First-principles data

Within vdW-DF-cx, PdSc₂Zr in P4/mmm is found to have a mean atomic volume of 20.0 Å3/atom.
Ag₂BaCuF₈ in I4̄ was studied in vdW-DF-C09 (remark: doubtful: the run may have ended in a false, metastable or unconverged electronic or spin state), where its magnetic moment per atom equals 0.00 Bohr magnetons per atom.